Computed values

Al1 Nb1 O4 (F-43m), in the unit cell of GaNbO4 | HSE06 | computed direct gap Eg,dir: 6.557 eV
LiBa2AgAs2 (P-6m2) | revM06 | computed direct gap Eg,dir: 2.440 eV
Hf1 Pt2 S4 Se2 (P-3m1), in the unit cell of HfSn2S4Se2 | rVV10 | computed direct gap Eg,dir: 0.967 eV
Ag1 Al2 I1 Se3 (Cm) | r²SCAN | computed direct gap Eg,dir: 2.014 eV